{"compound": "pyrochlore europium hafnate", "method": "r²SCAN", "electron density-of-states effective mass [m_0]": 4.3, "effective conduction band density of states (300 K) [per cm³]": 2.2e+20, "CB1–CB2 separation within the CBM spin channel [eV]": 0.04, "energy separation to the opposite-spin conduction band minimum [eV]": 3.53, "mh* [m_0]": 4.0, "hole DOS mass mdh [m_0]": 4.7}
{"compound": "Li2AgRuCl8", "space_group": "P2/m", "method": "r²SCAN", "electron density-of-states effective mass [m_0]": 4.3, "effective conduction band density of states (300 K) [per cm³]": 2.3e+20, "CB1–CB2 separation within the CBM spin channel [eV]": 0.02, "mh* [m_0]": 1.1, "hole DOS mass mdh [m_0]": 3.2, "Nv at 300 K [per cm³]": 1.4e+20}
{"compound": "C21H21OP", "space_group": "R3", "method": "r²SCAN+rVV10", "electron density-of-states effective mass [m_0]": 2.0, "effective conduction band density of states (300 K) [per cm³]": 6.9e+19, "ΔE to next CB [eV]": 0.14, "mh* [m_0]": 6.8, "hole DOS mass mdh [m_0]": 11, "Nv at 300 K [per cm³]": 9.4e+20}
{"compound": "RbCeF5", "space_group": "C2/c", "method": "r²SCAN", "electron density-of-states effective mass [m_0]": 27, "effective conduction band density of states (300 K) [per cm³]": 3.5e+21, "ΔE to next CB [eV]": 0.00, "mh* [m_0]": 14, "hole DOS mass mdh [m_0]": 19, "Nv at 300 K [per cm³]": 2.1e+21}
{"compound": "K2Na3TlO4", "space_group": "Pnnm", "method": "r²SCAN", "electron density-of-states effective mass [m_0]": 0.43, "effective conduction band density of states (300 K) [per cm³]": 7e+18, "ΔE to next CB [eV]": 1.13, "mh* [m_0]": 5.8, "hole DOS mass mdh [m_0]": 6.0, "Nv at 300 K [per cm³]": 3.7e+20}
{"compound": "YAuOTe", "space_group": "P4/nmm", "method": "r²SCAN", "electron density-of-states effective mass [m_0]": 1.5, "effective conduction band density of states (300 K) [per cm³]": 4.7e+19, "ΔE to next CB [eV]": 0.00, "mh* [m_0]": 0.48, "hole DOS mass mdh [m_0]": 2.9, "Nv at 300 K [per cm³]": 1.2e+20}
{"compound": "Cu3ScTe3", "space_group": "R-3", "method": "r²SCAN", "electron density-of-states effective mass [m_0]": 3.4, "effective conduction band density of states (300 K) [per cm³]": 1.6e+20, "ΔE to next CB [eV]": 0.02, "mh* [m_0]": 0.37, "hole DOS mass mdh [m_0]": 0.71, "Nv at 300 K [per cm³]": 1.5e+19}
{"compound": "Si2O3Cl2", "space_group": "R-3", "method": "r²SCAN+rVV10", "electron density-of-states effective mass [m_0]": 0.60, "effective conduction band density of states (300 K) [per cm³]": 1.2e+19, "ΔE to next CB [eV]": 1.31, "mh* [m_0]": 7.2, "hole DOS mass mdh [m_0]": 7.8, "Nv at 300 K [per cm³]": 5.5e+20}
{"compound": "Cs4K2BiAs", "space_group": "P-6m2", "method": "r²SCAN+rVV10", "electron density-of-states effective mass [m_0]": 0.18, "effective conduction band density of states (300 K) [per cm³]": 1.9e+18, "ΔE to next CB [eV]": 1.60, "mh* [m_0]": 2.2, "hole DOS mass mdh [m_0]": 4.3, "Nv at 300 K [per cm³]": 2.3e+20}
{"compound": "ZnV3O8", "space_group": "Iba2", "method": "r²SCAN+U", "electron density-of-states effective mass [m_0]": 3.2, "effective conduction band density of states (300 K) [per cm³]": 1.4e+20, "CB1–CB2 separation within the CBM spin channel [eV]": 0.01, "energy separation to the opposite-spin conduction band minimum [eV]": 0.10, "mh* [m_0]": 12, "hole DOS mass mdh [m_0]": 8.0}
{"compound": "SrMnF5", "space_group": "C2/c", "method": "r²SCAN+U", "electron density-of-states effective mass [m_0]": 10, "effective conduction band density of states (300 K) [per cm³]": 8e+20, "CB1–CB2 separation within the CBM spin channel [eV]": 1.95, "mh* [m_0]": 9.6, "hole DOS mass mdh [m_0]": 9.0, "Nv at 300 K [per cm³]": 6.8e+20}
{"compound": "TlCuPaTe3", "space_group": "Cmcm", "method": "r²SCAN+rVV10", "electron density-of-states effective mass [m_0]": 7.8, "effective conduction band density of states (300 K) [per cm³]": 5.5e+20, "CB1–CB2 separation within the CBM spin channel [eV]": 0.00, "hole DOS mass mdh [m_0]": 25, "Nv at 300 K [per cm³]": 3.2e+21, "valence-band separation Ev1 − Ev2 within the VBM spin channel [eV]": 0.00}
{"compound": "Sr2EuPaO6", "space_group": "C2/m", "method": "r²SCAN", "electron density-of-states effective mass [m_0]": 12, "effective conduction band density of states (300 K) [per cm³]": 1.1e+21, "CB1–CB2 separation within the CBM spin channel [eV]": 2.51, "energy separation to the opposite-spin conduction band minimum [eV]": 2.59, "mh* [m_0]": 2.5, "hole DOS mass mdh [m_0]": 1.4}
{"compound": "Ba2ZrO4", "space_group": "Pbam", "method": "r²SCAN", "electron density-of-states effective mass [m_0]": 0.75, "effective conduction band density of states (300 K) [per cm³]": 1.6e+19, "ΔE to next CB [eV]": 0.37, "mh* [m_0]": 2.2, "hole DOS mass mdh [m_0]": 3.3, "Nv at 300 K [per cm³]": 1.5e+20}
{"compound": "C4H5N3O5", "space_group": "Cmc21", "method": "r²SCAN+rVV10", "electron density-of-states effective mass [m_0]": 4.7, "effective conduction band density of states (300 K) [per cm³]": 2.6e+20, "ΔE to next CB [eV]": 0.48, "mh* [m_0]": 4.0, "hole DOS mass mdh [m_0]": 7.8, "Nv at 300 K [per cm³]": 5.4e+20}
{"compound": "NaAgZrS3", "space_group": "P21/m", "method": "r²SCAN", "electron density-of-states effective mass [m_0]": 3.6, "effective conduction band density of states (300 K) [per cm³]": 1.7e+20, "ΔE to next CB [eV]": 0.11, "mh* [m_0]": 1.5, "hole DOS mass mdh [m_0]": 3.3, "Nv at 300 K [per cm³]": 1.5e+20}
{"compound": "NaTlRuCl6", "space_group": "C2", "method": "r²SCAN+rVV10", "electron density-of-states effective mass [m_0]": 12, "effective conduction band density of states (300 K) [per cm³]": 1e+21, "CB1–CB2 separation within the CBM spin channel [eV]": 0.02, "mh* [m_0]": 16, "hole DOS mass mdh [m_0]": 10, "Nv at 300 K [per cm³]": 8e+20}
{"compound": "SrSbO2Cl", "space_group": "Cmcm", "method": "r²SCAN", "electron density-of-states effective mass [m_0]": 1.3, "effective conduction band density of states (300 K) [per cm³]": 3.9e+19, "ΔE to next CB [eV]": 0.81, "mh* [m_0]": 2.6, "hole DOS mass mdh [m_0]": 6.1, "Nv at 300 K [per cm³]": 3.7e+20}
{"compound": "K2MgMnF6", "space_group": "Fm-3m", "method": "r²SCAN+U", "electron density-of-states effective mass [m_0]": 0.53, "effective conduction band density of states (300 K) [per cm³]": 9.8e+18, "CB1–CB2 separation within the CBM spin channel [eV]": 0.91, "mh* [m_0]": 8.7, "hole DOS mass mdh [m_0]": 9.2, "Nv at 300 K [per cm³]": 7e+20}
{"compound": "DyCo(CN)6", "space_group": "P63/mmc", "method": "r²SCAN", "electron density-of-states effective mass [m_0]": 1.7, "effective conduction band density of states (300 K) [per cm³]": 5.5e+19, "ΔE to next CB [eV]": 0.05, "mh* [m_0]": 4.6, "hole DOS mass mdh [m_0]": 9.4, "Nv at 300 K [per cm³]": 7.2e+20}
{"compound": "C8H12FeK2N12", "space_group": "R-3", "method": "r²SCAN+rVV10", "electron density-of-states effective mass [m_0]": 12, "effective conduction band density of states (300 K) [per cm³]": 1.1e+21, "ΔE to next CB [eV]": 0.27, "mh* [m_0]": 29, "hole DOS mass mdh [m_0]": 24, "Nv at 300 K [per cm³]": 2.9e+21}
{"compound": "NpPu4O10", "space_group": "I4/m", "method": "r²SCAN", "electron density-of-states effective mass [m_0]": 5.9, "effective conduction band density of states (300 K) [per cm³]": 3.6e+20, "CB1–CB2 separation within the CBM spin channel [eV]": 0.00, "energy separation to the opposite-spin conduction band minimum [eV]": 0.99, "hole DOS mass mdh [m_0]": 15, "Nv at 300 K [per cm³]": 1.5e+21}
{"compound": "MnTa2O6", "space_group": "P42/mnm", "method": "r²SCAN+U", "electron density-of-states effective mass [m_0]": 2.5, "effective conduction band density of states (300 K) [per cm³]": 9.7e+19, "CB1–CB2 separation within the CBM spin channel [eV]": 0.05, "mh* [m_0]": 4.6, "hole DOS mass mdh [m_0]": 3.6, "Nv at 300 K [per cm³]": 1.7e+20}
{"compound": "C14H21NO3", "space_group": "P2_1", "method": "r²SCAN+rVV10", "electron density-of-states effective mass [m_0]": 8.3, "effective conduction band density of states (300 K) [per cm³]": 6e+20, "ΔE to next CB [eV]": 0.15, "mh* [m_0]": 15, "hole DOS mass mdh [m_0]": 8.6, "Nv at 300 K [per cm³]": 6.4e+20}